DFT results

When MgGeN2 (magnesium germanium nitride) in P3m1 is calculated with PET-OMat-S (machine-learned potential), the bulk modulus B_0 is 125 GPa. We ran DFT-PBEsol on Cu substituting for Ni in CoNiSi4 in R-3m (1 in 4) and found that its a is 3.783 angstrom, its c-axis length is 18.57 angstrom, its mean distance between the dopant and its 8 nearest neighbours is 2.381 angstrom and its change in cell volume per atom is 1.071 %. When a neutral H interstitial defect in theta-Al2Cu in I4/mcm (24-atom cell) is calculated with PBE+D3, the DOS within ~0.4 eV of E_F is 0.315 states/eV per atom. We ran r2SCAN+D3(BJ) on CdI2-type platinum(IV) oxide and found that its a is 3.131 angstrom, its c-axis length is 4.063 angstrom, its volumetric mass density is 10.93 g/cm^3, its nearest-neighbor distance averaged over all atoms is 2.034 angstrom and its average spacing between neighboring layers is 4.063 angstrom. As measured, it has a = 3.08, c = 4.19 Å (hexagonal) and a density of 10.2 g/cm³. We ran DFT-PBE on SrZrO3 (strontium zirconium oxide) in Imma (remark: doubtful: it includes the strain energy of another functional's geometry) and found that its formation energy is -3.28 eV per atom. When SrZrO3 (Pnma) is measured, the formation enthalpy is -1767.3 kJ/mol (298 K). When MoWO6 in P4mm is calculated with DFT (r2SCAN) (remark: doubtful), the electron effective mass m* is 0.25 mₑ. When a neutral missing O atom in wurtzite magnesia (36-atom cell, Mg-rich) is calculated with MACE-MPA-0 (machine-learned potential), the formation energy E_f is 1.10 eV. We ran SCAN on Ti4AlSi4Ge3 in C2 and found that its calculated band gap is 0.00 eV. We ran DFT-PBE on Pt3Al4 in C2/m and found that its DOS within ~0.4 eV of E_F is 0.365 states/eV per atom. We ran r2SCAN+D3(BJ) on P substituting for S (site 1 of 2) in In2SeS in R3m (1 in 8) and found that its substitutional energy is 2.07 eV. When Ge7C in P-43m is calculated with DFT-PBE, the bulk modulus B_0 is 72 GPa. We ran DFT (r2SCAN) on a neutral missing P atom (site 1 of 2) in ordered InP0.6As0.4 in Cm (30-atom cell) (remark: doubtful: the moment doesn't fit the electron count, so bands are partly filled on this k-mesh) and found that its M_tot per cell is 0.885 Bohr magnetons and its largest on-site spin moment is 0.100 Bohr magnetons. We ran SevenNet-0 (machine-learned potential) on a neutral Ga vacancy in CuPt-ordered InGaSb2 in R3m (28-atom cell, from the pure elements) and found that its formation energy E_f is 1.16 eV. We ran PET-OMat-S (machine-learned potential) on Ga substituting for Pt in NaPt3B in P6/mmm (1 in 18) and found that its substitutional energy is 0.10 eV. We ran DFT-PBEsol on LiScS2 (11-20) in P-6m2 (17.4 Å film) and found that its E_vac − E_VBM is 5.03 eV. We ran HSE06@PBE on the (010) surface of GeSi2 in Imm2 (11.7 Å film, hydrogen-capped) and found that its calculated band gap is 1.55 eV.